Calculated properties

crystal  space group  method  remark  calculated band gap [eV]  experiment
CsScSnCl₆  P312, trigonal  r2SCAN+rVV10  -  3.27  -
Rb₃Cr₂PuSe₆  C2/m, monoclinic  HSE06 hybrid DFT  -  1.37  -
SmVO4  I41/amd  HSE06 hybrid DFT  4f levels left out  4.51  -
CsCuInCl₆  C2, monoclinic  r2SCAN+rVV10  -  1.20  -
Tl₂NbBr₄F₂  I4/mmm, tetragonal  HSE06 hybrid DFT  -  2.36  -
Rb₂CrCl₃F  Immm, orthorhombic  HSE06 hybrid DFT  -  2.70  -
Cu2MgSn3S8  R-3m  HSE06 hybrid DFT  -  1.40  Cu2MgSn3S8 (cubic, Fd-3m): band gap 1.65 eV (powder)
K₃Y₂CrSe₆  C2/m, monoclinic  HSE06 hybrid DFT  -  2.05  -
BaGa₂Br₆  R3, rhombohedral  HSE06 hybrid DFT  -  4.21  -
OsBe3  I4/mmm  HSE06 hybrid DFT  -  0.53  -
SmTbCF2  P3m1  r2SCAN meta-GGA  4f levels left out  1.28  -
Na₄SeS  P4/mmm, tetragonal  r2SCAN meta-GGA  -  2.82  -
Ti4AsN3  P63/mmc  HSE06 hybrid DFT  -  0.00  -
RaRh₂O₆  P3̄1m, trigonal  r2SCAN meta-GGA  -  0.06  -
KZnInBr₄  P2₁/m, monoclinic  HSE06 hybrid DFT  -  3.99  -
SrAg₈Te₆  R3̄, rhombohedral  r2SCAN+rVV10  -  0.00  -
Ba₈Ag₂Al  Cm, monoclinic  r2SCAN meta-GGA  -  0.00  -
NiSi₃P₃  P2₁, monoclinic  r2SCAN meta-GGA  -  0.00  -
η-Ti₃N₂  R3̄m, rhombohedral  HSE06 hybrid DFT  -  0.00  -
K₃La₂NdTe₆  C2/m, monoclinic  HSE06 hybrid DFT  4f levels left out  2.09  -
BaCaCdSe₃  Cmcm, orthorhombic  HSE06 hybrid DFT  -  2.74  -
C16H10F10KNO  P-1  HSE06 hybrid DFT  -  3.57  -
K₂SrBe₂Cl₈  R3̄m, rhombohedral  HSE06 hybrid DFT  -  6.47  -
Ti5Sb3N  P63/mcm  r2SCAN meta-GGA  -  0.00  -
Mg₃CrN₃  Cmcm, orthorhombic  HSE06 hybrid DFT  -  1.59  -
CsNiS  C2/m, monoclinic  r2SCAN+rVV10  -  0.00  -
RbInH₂  Cmcm, orthorhombic  HSE06 hybrid DFT  -  1.49  -
Sr₂SnSbP  P2₁/m, monoclinic  HSE06 hybrid DFT  -  0.88  -
IrSiTe  P2₁/c, monoclinic  GW (G0W0 from r2SCAN)  -  1.45  -
KNa₂NpCl₆  R3, rhombohedral  HSE06 hybrid DFT  -  3.85  -
Ti₂Zn₃Al₃  Pmmm, orthorhombic  r2SCAN meta-GGA  -  0.00  -
BeSe  P42/mnm  r2SCAN meta-GGA  -  3.33  BeSe (adamantine, F-43m): band gap 4.3 eV (300 K)